{"compound": "Mo(c-CCHCHCHCH)(CH₂CHCH₂)(CO)₂* → Mo(CH₂CHCH₂)(CO)₂* + c-CCHCHCHCH* on Mo(110)", "method": "harmonic transition-state theory on optB88-vdW//rev-vdW-DF2", "remark": "the same calculation in rev-vdW-DF2 missed its lab check on barriers", "log10 of the forward rate constant in s⁻¹ at 200 °C": 9.2, "log10 of the forward rate constant in s⁻¹ at 300 °C": 9.8, "log10 of the forward rate constant in s⁻¹ at 400 °C": 10.3, "log10 of the reverse reaction rate per site in s⁻¹ at unit coverages and 300 °C": 9.5}
{"compound": "the reaction CH2CHCCH2* → CH2CCHCH* + H* on Ru(10-15)", "method": "harmonic transition-state theory on optB88-vdW//rev-vdW-DF2", "remark": "the same calculation in rev-vdW-DF2 missed its lab check on barriers", "log10 of the forward rate constant in s⁻¹ at 200 °C": 10.2, "log10 of the forward rate constant in s⁻¹ at 300 °C": 10.7, "log10 of the forward rate constant in s⁻¹ at 400 °C": 11.1, "log10 of the reverse reaction rate per site in s⁻¹ at unit coverages and 300 °C": 6.6}
{"compound": "dissociation of adsorbed SiHOC(CF₃)(CHC(CF₃)(O)) into adsorbed SiOC(CF₃)(CHC(CF₃)(O)) and an adsorbed H atom on the (111) surface of Ir", "method": "harmonic transition-state theory on rev-vdW-DF2", "remark": "this method missed its lab check on barriers", "log10 of the forward rate constant in s⁻¹ at 200 °C": 9.6, "log10 of the forward rate constant in s⁻¹ at 300 °C": 10.3, "log10 of the forward rate constant in s⁻¹ at 400 °C": 10.7, "log10 of the reverse reaction rate per site in s⁻¹ at unit coverages and 300 °C": 9.4}
{"compound": "the reaction cyclo[CH2CH2CH2CH2CH2CH]* → cyclo[CH2CH2CH2CH2CHCH]* + H* on Rh(111)", "method": "harmonic transition-state theory on RPBE//rev-vdW-DF2", "log10 of the forward rate constant in s⁻¹ at 200 °C": 8.0, "log10 of the forward rate constant in s⁻¹ at 300 °C": 8.9, "log10 of the forward rate constant in s⁻¹ at 400 °C": 9.5, "log10 of the reverse reaction rate per site in s⁻¹ at unit coverages and 300 °C": 6.1}
{"compound": "MoO₂Cl₂(ad) → MoOCl₂(ad) + O(ad) on β-Mo₂N(001) (Mo/N-terminated)", "method": "harmonic transition-state theory on r2SCAN+rVV10//rev-vdW-DF2", "remark": "the same calculation in rev-vdW-DF2 missed its lab check on barriers; it probably has a faster way to split", "log10 of the forward rate constant in s⁻¹ at 200 °C": -4.6, "log10 of the forward rate constant in s⁻¹ at 300 °C": -1.4, "log10 of the forward rate constant in s⁻¹ at 400 °C": 0.8, "log10 of the reverse reaction rate per site in s⁻¹ at unit coverages and 300 °C": 8.3, "log10 of the reaction probability per gas-surface collision at 300 °C": 0.0}
{"compound": "the reaction CHCHCCCH* → CHCHC* + CHC* on Ni/Si-terminated NiSi(111)", "method": "harmonic transition-state theory on RPBE//rev-vdW-DF2", "remark": "no saddle was found on the path", "log10 of the forward rate constant in s⁻¹ at 200 °C": -5.4, "log10 of the forward rate constant in s⁻¹ at 300 °C": -1.9, "log10 of the forward rate constant in s⁻¹ at 400 °C": 0.5, "log10 of the reverse reaction rate per site in s⁻¹ at unit coverages and 300 °C": 2.7}
{"compound": "reaction Mo(CH3NCH2)(N(CH3)2)* → Mo(N(CH3)2)* + CH3NCH2* on Si-terminated tetragonal MoSi2(112)", "method": "harmonic transition-state theory on optB88-vdW//rev-vdW-DF2", "remark": "the same calculation in rev-vdW-DF2 missed its lab check on barriers", "log10 of the forward rate constant in s⁻¹ at 200 °C": 1.2, "log10 of the forward rate constant in s⁻¹ at 300 °C": 3.5, "log10 of the forward rate constant in s⁻¹ at 400 °C": 5.1, "log10 of the reverse reaction rate per site in s⁻¹ at unit coverages and 300 °C": 7.3}
{"compound": "elementary step NiCl₂(ads) + Si(ads) → NiCl(ads) + SiCl(ads) on the Si-terminated (111) surface of NiSi₂", "method": "harmonic transition-state theory on RPBE//rev-vdW-DF2", "remark": "the path may rise further; the barrier may be too low, as DFT didn't follow the whole path; a lower minimum lies just before the saddle; only an estimate, as no saddle converged", "log10 of the site-normalized forward rate constant in s⁻¹ at unit coverages, 200 °C": 10.6, "log10 of the site-normalized forward rate constant in s⁻¹ at unit coverages, 300 °C": 10.9, "log10 of the site-normalized forward rate constant in s⁻¹ at unit coverages, 400 °C": 11.1}